[RPBE on r2SCAN+rVV10 geometries] (001)-oriented o-Hf0.5Zr0.5O2 (Pca2_1) between two shorted SrVO3(001) electrodes terminated by VO2 planes, 8 cation planes thick, ordered alloy, cubic perovskite SrVO3 strained to fit the film, abrupt single-domain model, polarization counted from cubic fluorite (remark: the same calculation in HSE06 missed its lab check; the electrode is strained by up to 6.8%; an electrode reconstructed; sensitive to spin): electron SBH at the interface on the tail side of the polarization vector = 2.39 eV, electron Schottky barrier height with polarization pointing toward the interface = 2.47 eV, Φ_p (P pointing away from the interface) = 1.76 eV, E_F − E_V at the interface that the polarisation points towards = 1.69 eV
[PBEsol with a finer k-mesh on r2SCAN+rVV10 geometries] tetragonal (P4mm) PbTiO3(001) sandwiched between SrO-terminated SrNbO3(001) electrodes under short-circuit conditions, 17 cation-containing layers, TiO2 facing the electrodes, cubic SrNbO3 perovskite strained into registry with the film, atomically abrupt, monodomain (remark: the same calculation in HSE06 missed its lab check; sensitive to the k-mesh; carriers spilled into the film in r2SCAN+rVV10, so barriers and fields reflect a pinned band edge, not the interface): electron SBH at the interface on the tail side of the polarization vector = 0.10 eV, electron Schottky barrier height with polarization pointing toward the interface = -0.69 eV, Φ_p (P pointing away from the interface) = 1.46 eV, E_F − E_V at the interface that the polarisation points towards = 2.25 eV
[RPBE on r2SCAN+rVV10 geometries] Al(111)/w-Al0.67Sc0.33N(0001)/Al(111) capacitor in short circuit, 8 cation planes thick, ordered alloy with zigzag chains of the rarer cation, fcc Al strained to fit the film, abrupt single-domain model, with 1/3 N removed for each outermost cation at its top interface, polarized away from the top interface (remark: the same calculation in HSE06 missed its lab check): electron SBH at the interface on the tail side of the polarization vector = 0.66 eV, electron Schottky barrier height with polarization pointing toward the interface = 0.98 eV, Φ_p (P pointing away from the interface) = 2.31 eV, E_F − E_V at the interface that the polarisation points towards = 1.99 eV
[RPBE on r2SCAN+rVV10 geometries] shorted parallel-plate capacitor made of (0001)-oriented WZ Al0.67Sc0.33N and (001)-oriented, aluminum-terminated IrAl electrodes, 8 cation monolayers, alloy ordered with zigzag chains of the minor cation, misfit taken up by straining the CsCl-type IrAl, atomically abrupt interfaces, no domain walls (remark: the same calculation in HSE06 missed its lab check; the electrode is strained by up to 5.7%; a band edge may be pinned at the Fermi level): electron SBH at the interface on the tail side of the polarization vector = 0.27 eV, electron Schottky barrier height with polarization pointing toward the interface = 1.41 eV, Φ_p (P pointing away from the interface) = 2.83 eV, E_F − E_V at the interface that the polarisation points towards = 1.69 eV
[PBEsol with a finer k-mesh on r2SCAN+rVV10 geometries] Pt(111)/w-Zn0.67Mg0.33O(0001)/Pt(111) capacitor in short circuit, 8 cation layers, ordered zigzag chains of the minority cation, mismatch taken up by straining the fcc Pt, abrupt interfaces, no domain walls (remark: the same calculation in HSE06 missed its lab check; a band edge may be pinned at the Fermi level): electron SBH at the interface on the tail side of the polarization vector = 0.12 eV, electron Schottky barrier height with polarization pointing toward the interface = 0.68 eV, Φ_p (P pointing away from the interface) = 1.49 eV, E_F − E_V at the interface that the polarisation points towards = 0.93 eV
[TASK on r2SCAN+rVV10 geometries] MFM capacitor at V = 0 (film: Pca21 Hf0.5Zr0.5O2 (111), both electrodes: MoN (0001) with N termination), 6-cation-plane slab with ordered cations, MoN in the NiAs structure epitaxially strained to the slab, atomically abrupt contacts, no domain walls, zero of polarization at cubic fluorite (remark: the same calculation in HSE06 missed its lab check; the electrode is strained by up to 5.4%; an electrode reconstructed): electron SBH at the interface on the tail side of the polarization vector = 3.62 eV, electron Schottky barrier height with polarization pointing toward the interface = 3.30 eV, Φ_p (P pointing away from the interface) = 1.68 eV, E_F − E_V at the interface that the polarisation points towards = 2.00 eV
[r2SCAN+rVV10] MFM capacitor at V = 0 (film: Pca21 Hf0.5Zr0.5O2 (001), both electrodes: IrO2 (100) with O termination), 8 cation planes thick, ordered alloy, rutile IrO2 strained to fit the film, abrupt single-domain model, polarization counted from cubic fluorite (remark: the same calculation in HSE06 missed its lab check; the film became distorted at an interface): electron SBH at the interface on the tail side of the polarization vector = 3.57 eV, electron Schottky barrier height with polarization pointing toward the interface = 1.81 eV, Φ_p (P pointing away from the interface) = 1.02 eV, E_F − E_V at the interface that the polarisation points towards = 2.78 eV
[HSE06 band edges on the r2SCAN+rVV10 line-up] Al(001)/P4mm-KNbO3(001)/Al(001) junction in short circuit, 17 cation planes thick, ending in KO, fcc Al strained to fit the film, abrupt single-domain model (remark: this method missed its lab check; an electrode reconstructed; sensitive to the k-mesh; carriers spilled into the film in r2SCAN+rVV10, so barriers and fields reflect a pinned band edge, not the interface): electron SBH at the interface on the tail side of the polarization vector = 0.05 eV, electron Schottky barrier height with polarization pointing toward the interface = -0.20 eV, Φ_p (P pointing away from the interface) = 2.85 eV, E_F − E_V at the interface that the polarisation points towards = 3.10 eV
[TASK on r2SCAN+rVV10 geometries] a shorted capacitor of tetragonal (P4mm) BaTiO3 (001) between TiN(001) electrodes, 17 cation planes thick, ending in TiO2, rock-salt TiN strained to fit the film, abrupt single-domain model (remark: the same calculation in HSE06 missed its lab check; the electrode is strained by up to 6.1%; carriers spilled into the film in r2SCAN+rVV10, so barriers and fields reflect a pinned band edge, not the interface): electron SBH at the interface on the tail side of the polarization vector = -0.04 eV, electron Schottky barrier height with polarization pointing toward the interface = -0.23 eV, Φ_p (P pointing away from the interface) = 2.65 eV, E_F − E_V at the interface that the polarisation points towards = 2.84 eV
[PBEsol with a finer k-mesh on r2SCAN+rVV10 geometries] a shorted capacitor of wurtzite Al0.67Sc0.33N (0001) on Ti-ended TiN(111) and under Ru(0001), 8 cation planes thick, ordered alloy with zigzag chains of the rarer cation, rock-salt TiN and hcp Ru strained to fit the film, abrupt single-domain model, polarized toward the top interface (remark: the same calculation in HSE06 missed its lab check; the bottom electrode is strained by up to 5.6%): electron SBH at the interface on the tail side of the polarization vector = 0.50 eV, electron Schottky barrier height with polarization pointing toward the interface = 1.36 eV, Φ_p (P pointing away from the interface) = 2.37 eV, E_F − E_V at the interface that the polarisation points towards = 1.52 eV
[HSE06 band edges on the r2SCAN+rVV10 line-up] a shorted capacitor of tetragonal (P4mm) PbTiO3 (001) between SrO-ended SrRuO3(001) electrodes, 17 cation planes thick, ending in TiO2, cubic perovskite SrRuO3 strained to fit the film, abrupt single-domain model (remark: this method missed its lab check; sensitive to spin; carriers spilled into the film in r2SCAN+rVV10, so barriers and fields reflect a pinned band edge, not the interface): electron SBH at the interface on the tail side of the polarization vector = 1.94 eV, electron Schottky barrier height with polarization pointing toward the interface = 0.47 eV, Φ_p (P pointing away from the interface) = 0.88 eV, E_F − E_V at the interface that the polarisation points towards = 2.36 eV
[LDA on r2SCAN+rVV10 geometries] ferroelectric orthorhombic (Pca2_1) ZrO2(111) sandwiched between short-circuited Ni(111) electrodes, sharp-interface monodomain model, 6 cation planes, fcc Ni strained to the film's in-plane cell, cubic fluorite reference for P (remark: the same calculation in HSE06 missed its lab check): electron SBH at the interface on the tail side of the polarization vector = 1.29 eV, electron Schottky barrier height with polarization pointing toward the interface = 1.32 eV, Φ_p (P pointing away from the interface) = 2.49 eV, E_F − E_V at the interface that the polarisation points towards = 2.46 eV
[r2SCAN+rVV10] Ir(111)/w-ZnO(0001)/Ir(111) capacitor in short circuit, single-domain film of 8 cation layers, abrupt interfaces, fcc-Ir coherently strained to the film (remark: the same calculation in HSE06 missed its lab check; carriers spilled into the film in r2SCAN+rVV10, so barriers and fields reflect a pinned band edge, not the interface): electron SBH at the interface on the tail side of the polarization vector = -0.47 eV, electron Schottky barrier height with polarization pointing toward the interface = 0.47 eV, Φ_p (P pointing away from the interface) = 1.65 eV, E_F − E_V at the interface that the polarisation points towards = 0.71 eV
[TASK on r2SCAN+rVV10 geometries] a shorted capacitor of polar (Pca21) Hf0.5Zr0.5O2 (111) between Ru(0001) electrodes, 6 cation planes thick, ordered alloy, hcp Ru strained to fit the film, abrupt single-domain model, polarization counted from cubic fluorite, with 1/4 O removed for each outermost cation at its top interface, polarized away from the top interface (remark: the same calculation in HSE06 missed its lab check): electron SBH at the interface on the tail side of the polarization vector = 2.02 eV, electron Schottky barrier height with polarization pointing toward the interface = 2.41 eV, Φ_p (P pointing away from the interface) = 3.29 eV, E_F − E_V at the interface that the polarisation points towards = 2.90 eV
[PBEsol with a finer k-mesh on r2SCAN+rVV10 geometries] ferroelectric o-phase (Pca21) Hf0.5Zr0.5O2 (001) layer between two grounded W (110) contacts, 8 cation layers thick, ordered alloy under +2% biaxial strain, bcc W strained to match the film, abrupt interfaces, single domain, polarization relative to cubic fluorite (remark: the same calculation in HSE06 missed its lab check): electron SBH at the interface on the tail side of the polarization vector = 1.28 eV, electron Schottky barrier height with polarization pointing toward the interface = 1.60 eV, Φ_p (P pointing away from the interface) = 2.71 eV, E_F − E_V at the interface that the polarisation points towards = 2.39 eV
[HSE06 band edges on the r2SCAN+rVV10 line-up] shorted parallel-plate capacitor made of (0001)-oriented WZ Ga0.67Sc0.33N and (111)-oriented, tantalum-terminated TaN electrodes, 8 cation monolayers, zigzag-chain minority-cation order, rs-TaN epitaxially strained to the film, single-domain state (remark: this method missed its lab check; the electrode is strained by up to 6.5%; an interface reacted): electron SBH at the interface on the tail side of the polarization vector = 2.12 eV, electron Schottky barrier height with polarization pointing toward the interface = 1.42 eV, Φ_p (P pointing away from the interface) = 2.14 eV, E_F − E_V at the interface that the polarisation points towards = 2.85 eV